First-principles data

- Zr-doped (10-13)[1-210] symmetric tilt GB in hcp Ru, solute coverage of one atom per 0.67 nm²: DFT-PBEsol (remark: only its sign in r2SCAN was checked against measurements) Rice-Wang embrittlement energy per solute atom, signed negative for embrittlers and positive for cohesion enhancers, solute at its lowest-energy site on either fracture surface -0.78 eV